Q: What does r²SCAN give for non-polar orthorhombic (Pbcn) HfO2 with Zr on 50% of the cation sites, with the dopants filling adjacent cation planes in turn, normal to the polar phase's a axis (no applied stress or strain, modeled with a Hf16Zr16O64 cell) (remark: not checked against measurements)?
A: The energy relative to the polar Pca21 phase is 47.2 meV per formula unit.

Task: estimate the r2SCAN+rVV10 on rescaled r2SCAN geometries result for a H_i center in trigonal C1 W2 (P-31m) (another low-energy site, H takes the site of one C and kicks it out, H with 6 W neighbors and 0.42 Å from the nearest ideal C site, host C off-lattice) (remark: not checked against measurements).
Answer: relative energy (above r2SCAN's most stable site, which has H next to 6 W and 2 C; without zero-point energy) 0.26 eV

Task: estimate the transition-state theory on ωB97M(2)//PBE0-D3(BJ) result for the gas-phase reaction Ta(NEtMe)5 + NH3 → Ta(NH2)(NEtMe)4 + HNEtMe (remark: not checked against measurements; the barrier from the reactants' complex may be much higher).
Answer: log10 of the rate per molecule in s⁻¹ under 100 Pa of the co-reactant (200 °C) -1.6, log10 of the rate per molecule in s⁻¹ under 100 Pa of the co-reactant (300 °C) -1.0 and log10 of the rate per molecule in s⁻¹ under 100 Pa of the co-reactant (400 °C) -0.5

Q: What does r²SCAN give for FeB-type TiSi (Pnma) (remark: not checked against measurements)?
A: The product ρλ of resistivity and mean free path (constant mean free path, along a) is 32.2 ×10⁻¹⁶ Ω m², the product ρλ of resistivity and mean free path (constant mean free path, along b) is 29.6 ×10⁻¹⁶ Ω m², the product ρλ of resistivity and mean free path (constant mean free path, along c) is 31.9 ×10⁻¹⁶ Ω m² and the product ρλ of resistivity and mean free path (constant mean free path, averaged over directions) is 31.2 ×10⁻¹⁶ Ω m².

Task: estimate the harmonic transition-state theory on r2SCAN+rVV10//rev-vdW-DF2 result for *N(CH3)2 → *CH3NCH2 + *H on Al3Ti(110) (Al-terminated) (remark: the same calculation in rev-vdW-DF2 missed its lab check on barriers).
Answer: log10 of the forward rate constant in s⁻¹ (200 °C) 0.4, log10 of the forward rate constant in s⁻¹ (300 °C) 2.6, log10 of the forward rate constant in s⁻¹ (400 °C) 4.1 and log10 of the backward rate constant in s⁻¹ (300 °C, per site at unit coverages) 10.0

Task: estimate the LAK + Boltzmann transport with a constant mean free path result for Mn5Si3-type Zr5Si3 (P63/mcm) (r2SCAN structure) (remark: the same calculation in r2SCAN missed its lab check; a component's sign depends on the scattering that is assumed).
Answer: ordinary weak-field Hall coefficient at 295 K (negative if electron-like) (field along a) -1.09 ×10⁻¹⁰ m³/C, ordinary weak-field Hall coefficient at 295 K (negative if electron-like) (field along c) 3.69 ×10⁻¹⁰ m³/C and ordinary weak-field Hall coefficient at 295 K (negative if electron-like) (averaged over directions) 0.501 ×10⁻¹⁰ m³/C

Q: What does rev-vdW-DF2//r2SCAN+rVV10 give for the reaction O-H* + HfCl4 → O-HfCl3* + HCl at a full inhibitor layer of butanethiol (bound by BuSH + OH* → C4H9S* + H2O; 3.3 per nm²) on a-HfO2 with a surface OH coverage of 6.7 per nm² (simulation cell cross-section 1.19 nm²) (remark: not checked against measurements; one patch of a glass that a learned potential made)?
A: The reaction energy (from the separated reactants to the separated products) is -0.50 eV.

Task: estimate the ωB97M(2)//PBE0-D3(BJ) result for the gas-phase reaction SiMe3(StBu) → SiMe3 + StBu (remark: not checked against measurements).
Answer: bond dissociation enthalpy at 298 K 377.8 kJ/mol